First-principles data

1. SrMg3Ga2 (P6/mmm): DFT-r2SCAN bulk modulus 41 GPa
2. Ba2GaNbN4 (Cmc21): DFT-HSE06 net magnetic moment 0.0 μB/atom